Calculated properties

crystal  system  functional  remark  Bader charge of Hf (ground state) [e]  Bader charge of Hf (with the core hole, counting its charge) [e]
amorphous HfO2 with a surface fluorine density of 6.7 nm⁻²  surface Hf atom (bonded to 3 O and 3 F, and to Cl of the adsorbate; 2.7 Å below the adsorbate-free surface's top heavy atom) beside reacted Si2Cl6 (split into Cl5FSi2 (with F from the slab, on Hf) and Cl (on Hf)), areal coverage of 0.84 per square nanometer  r2SCAN on r2SCAN+rVV10 geometries  one small patch, and a learned potential made the glass; the surface is metastable, as it has a lower form; other products may be lower  2.66  2.81